DFT-r2SCAN predicts that IrZr<sub>5</sub> [C2/m, #12] has a bulk modulus of 106 GPa.
r²SCAN+rVV10 predicts that BiAg<sub>2</sub>SbTe<sub>4</sub> [P2/m, #10] has a bulk modulus of 56 GPa.
DFT-r2SCAN gives AlAuPd<sub>2</sub> [P4/mmm, #123] a bulk modulus of 177 GPa.
r²SCAN+rVV10 predicts that AgCs<sub>5</sub>O<sub>2</sub>Se [P4/mmm, #123] has a bulk modulus of 23 GPa.
DFT-r2SCAN gives Co<sub>5</sub>Ti<sub>4</sub>Y [P4/mmm, #123] a bulk modulus of 138 GPa.
DFT-r2SCAN predicts that AuRh<sub>4</sub>Sc<sub>5</sub> [P4/mmm, #123] has a bulk modulus of 142 GPa.
r²SCAN+U predicts that Mn3Fe(PO4)4 [Pm] has a bulk modulus of 53 GPa.
r²SCAN+rVV10 predicts that C6H4AgN5 [P-1] has a bulk modulus of 21 GPa.
r²SCAN+rVV10 gives C<sub>12</sub>H<sub>10</sub>Cl<sub>2</sub>N<sub>2</sub>S<sub>2</sub> [Cc, #9] a bulk modulus of 14 GPa.
DFT-r2SCAN predicts that Co<sub>2</sub>YAsN [Cmcm, #63] has a bulk modulus of 159 GPa.
DFT-r2SCAN predicts that Zn<sub>12</sub>Sc [I4/mmm, #139] has a bulk modulus of 98 GPa.
DFT-r2SCAN predicts that MgCuGa5 [P4/mmm] has a bulk modulus of 69 GPa.
r²SCAN+U gives NiV<sub>5</sub>P<sub>6</sub>O<sub>24</sub> [P1, #1] a bulk modulus of 142 GPa.
DFT-r2SCAN gives AlSc<sub>3</sub>C<sub>3</sub> [Pmma, #51] a bulk modulus of 102 GPa.
r²SCAN+rVV10 predicts that Sr<sub>3</sub>GeP<sub>4</sub> [Pnma, #62] has a bulk modulus of 48 GPa.
r²SCAN+rVV10 gives Sn<sub>2</sub>OF<sub>2</sub> [C2/m, #12] a bulk modulus of 26 GPa.
DFT-r2SCAN gives Sn<sub>3</sub>BaO<sub>4</sub> [P-62c, #190] a bulk modulus of 40 GPa.
DFT-r2SCAN predicts that Cu<sub>3</sub>P<sub>11</sub> [Cm, #8] has a bulk modulus of 73 GPa.
DFT-r2SCAN gives Al<sub>2</sub>Ni<sub>6</sub>Y<sub>3</sub> [Im-3m, #229] a bulk modulus of 110 GPa.
DFT-r2SCAN gives B2 YIr [Pm-3m] a bulk modulus of 137 GPa.
DFT-r2SCAN predicts that InPt<sub>7</sub>P<sub>2</sub> [I4/mmm, #139] has a bulk modulus of 220 GPa.
r²SCAN+U gives MoSn<sub>3</sub>F<sub>9</sub> [Cc, #9] a bulk modulus of 14 GPa.
DFT-r2SCAN predicts that Cu<sub>6</sub>Y<sub>2</sub>Ca [P6/mmm, #191] has a bulk modulus of 77 GPa.
DFT-r2SCAN gives NiZr<sub>6</sub>Ge<sub>2</sub> [P-62m, #189] a bulk modulus of 124 GPa.